- gaseous butyrolactone, name: γ-butyrolactone: G0W0@ωB97X-D3(BJ)//ωB97X-D3(BJ) (remark: not checked against measurements) binding energy of occupied level 13 (counted from the highest, with levels of like energy grouped) 21.0 eV, binding energy of occupied level 14 (counted from the highest, with levels of like energy grouped) 23.9 eV, binding energy of occupied level 15 (counted from the highest, with levels of like energy grouped) 25.9 eV, binding energy of occupied level 16 (counted from the highest, with levels of like energy grouped) 31.7 eV, binding energy of occupied level 17 (counted from the highest, with levels of like energy grouped) 33.9 eV
- gaseous GaCl(OH), name: chloro(hydroxo)gallium: G0W0@ωB97X-D3(BJ)//ωB97X-D3(BJ) (remark: not checked against measurements) binding energy of occupied level 13 (counted from the highest, with levels of like energy grouped) 30.9 eV
- gaseous InClBr, name: bromochloroindium: G0W0@ωB97X-D3(BJ)//ωB97X-D3(BJ) (remark: not checked against measurements) binding energy of occupied level 13 (counted from the highest, with levels of like energy grouped) 25.9 eV
- gaseous SiMe2(OMe), name: methoxodimethylsilicon: G0W0@ωB97X-D3(BJ)//ωB97X-D3(BJ) (remark: not checked against measurements) binding energy of occupied level 13 (counted from the highest, with levels of like energy grouped) 22.2 eV, binding energy of occupied level 14 (counted from the highest, with levels of like energy grouped) 22.3 eV, binding energy of occupied level 15 (counted from the highest, with levels of like energy grouped) 22.9 eV, binding energy of occupied level 16 (counted from the highest, with levels of like energy grouped) 31.0 eV
- gaseous IrO2F, name: fluorodioxoiridium: G0W0@ωB97X-D3(BJ)//ωB97X-D3(BJ) (remark: not checked against measurements) binding energy of occupied level 13 (counted from the highest, with levels of like energy grouped) 36.5 eV
- gaseous Hf(NMe2)3(O2CH), name: tris(dimethylamido)(formato)hafnium: G0W0@ωB97X-D3(BJ)//ωB97X-D3(BJ) (remark: not checked against measurements) binding energy of occupied level 13 (counted from the highest, with levels of like energy grouped) 15.4 eV, binding energy of occupied level 14 (counted from the highest, with levels of like energy grouped) 15.6 eV, binding energy of occupied level 15 (counted from the highest, with levels of like energy grouped) 15.9 eV, binding energy of occupied level 16 (counted from the highest, with levels of like energy grouped) 16.2 eV, binding energy of occupied level 17 (counted from the highest, with levels of like energy grouped) 17.0 eV, binding energy of occupied level 18 (counted from the highest, with levels of like energy grouped) 19.7 eV
- gaseous Zn(NiPr2), name: (diisopropylamido)zinc: G0W0@ωB97X-D3(BJ)//ωB97X-D3(BJ) (remark: not checked against measurements) binding energy of occupied level 13 (counted from the highest, with levels of like energy grouped) 15.0 eV, binding energy of occupied level 14 (counted from the highest, with levels of like energy grouped) 15.6 eV, binding energy of occupied level 15 (counted from the highest, with levels of like energy grouped) 16.0 eV, binding energy of occupied level 16 (counted from the highest, with levels of like energy grouped) 16.6 eV, binding energy of occupied level 17 (counted from the highest, with levels of like energy grouped) 16.7 eV, binding energy of occupied level 18 (counted from the highest, with levels of like energy grouped) 16.8 eV